First-principles data

Calculations on NbNiAl in No. 216 with GGA-PBEsol yield a volume of 15.6 Å³ per atom.
Calculations on wurtz-stannite Ag<sub>2</sub>CdSiS<sub>4</sub> (+2.4% isotropic strain within the (010) plane) with r2SCAN+D3(BJ)+SOC yield a volume of 22.2 Å³ per atom.